crystal	case	functional	remark	result
aqueous cleavage of the Sn-O bond of Sn(OH)3-OGa(OH)2(H2O) (a cluster model of an oxide of In, Ga, Zn or Sn, such as IGZO or ITO) by water	3 extra explicit H2O, pure water, hydrolysis reaction	ωB97M-V/SMD//B3LYP-D4	this method missed its lab check; the metal has fewer neighbors than in many solids, so may react far more easily than its film; the metal may hold too few waters; ωB97M-V's barriers on metals are below measured ones; forms with a further bridge, which can be much lower, were left out	maximum Gibbs energy rise from the reactants or any minimum to a later transition state at 25 °C 54.2 kJ/mol; log₁₀(k$_{TST}$/s⁻¹) per bond (pure H₂O, 25 °C) 3.3
aqueous cleavage of the Si-N bond of Si(OSiH3)2(NH2)-NHSiH3 (a cluster model of silicon oxynitride) by HO2⁻ (keeping its O-O bond)	extra explicit waters: 3, etchant: 1 M, mechanism: associative	PBE0-D3(BJ)/SMD//B3LYP-D4	this method missed its lab check; probably overstates the barrier, as another protonated group would leave first; ωB97M-V's Si-N barriers are far below those from measured etch rates	maximum Gibbs energy rise from the reactants or any on- or off-path minimum to a later transition state at 25 °C 42.8 kJ/mol; log10 of the reaction rate per bond in 1/s from the Eyring equation at 25 °C with 1 M etchant 5.3
the aqueous oxidation of the Si-Si bond of Si(SiH3)(OH)2-SiH3 (a cluster model of silicon) by H2O2	no further explicit waters, etchant at 1 mol/L, one-step oxidation	PBE0-D3(BJ)/SMD//B3LYP-D4	this method missed its lab check	maximum Gibbs energy rise from the reactants or any minimum to a later transition state at 25 °C 113.9 kJ/mol; log10 of the reaction rate per bond in 1/s from the Eyring equation at 25 °C with 1 M etchant -7.2
hafnium silicate model compound SiF$_{3}$-OHf(OH)$_{3}$ undergoing neutral Si–O hydrolysis in aqueous medium	alternative associative route rather than the lowest found, in neat water with 3 additional explicit waters	ωB97M-V/SMD//B3LYP-D4	this method missed its lab check; the metal has fewer neighbors than in many solids, so may react far more easily than its film; the metal may hold too few waters; forms with a further bridge, which can be much lower, were left out	maximum Gibbs energy rise from the reactants or any minimum to a later transition state at 25 °C 48.5 kJ/mol
the aqueous cleavage of the Si-Si bond of Si(OH)3-SiH(SiH3)2 (a cluster model of silicon) by HF2⁻	3 further explicit waters, etchant at 1 mol/L, associative path	ωB97M-V/C-PCM//B3LYP-D4	this method missed its lab check	maximum Gibbs energy rise from the reactants or any minimum to a later transition state at 25 °C 48.7 kJ/mol; log10 of the reaction rate per bond in 1/s from the Eyring equation at 25 °C with 1 M etchant 4.3
aqueous-phase scission of the Si-N linkage of the cluster Si(NH$_{2}$)$_{2}$(OH)-N(SiH$_{3}$)$_{2}$ (model for Si3N4) by HO$_{2}$⁻, keeping the anion's O-O bond unbroken	associative alternative to the lowest reaction path identified, at 1 M etchant with 3 more explicit waters	ωB97M-V/C-PCM//B3LYP-D4	this method missed its lab check; ωB97M-V's Si-N barriers are far below those from measured etch rates	maximum Gibbs energy rise from the reactants or any minimum to a later transition state at 25 °C 65.7 kJ/mol
SiCN etching in water (cluster Si(CH$_{2}$SiH$_{3}$)(OH)$_{2}$-NHSiH$_{3}$, Si-N bond broken by 2 HF)	with 3 extra water molecules treated explicitly, 1 mol L⁻¹ preassembled etchant, via an associative pathway	LC-ωPBE-D3(BJ)/SMD//B3LYP-D4	this method missed its lab check; ωB97M-V's Si-N barriers are far below those from measured etch rates	maximum Gibbs energy rise from the reactants or any minimum to a later transition state at 25 °C 42.9 kJ/mol; log10 of the per-bond transition state theory rate in s⁻¹ at 25 °C with 1 M preformed etchant complex 5.3
the aqueous oxidation of the Si-Ge bond of Si(GeH3)(OH)2-GeH3 (a cluster model of SiGe) by HO2⁻	6 further explicit waters, etchant at 1 mol/L, multistep oxidation	ωB97M-V/C-PCM//B3LYP-D4	this method missed its lab check; ωB97M-V's barriers for Ge and SiGe are far above those from measured etch rates	maximum Gibbs energy rise from the reactants or any minimum to a later transition state at 25 °C 30.1 kJ/mol; log10 of the reaction rate per bond in 1/s from the Eyring equation at 25 °C with 1 M etchant 7.5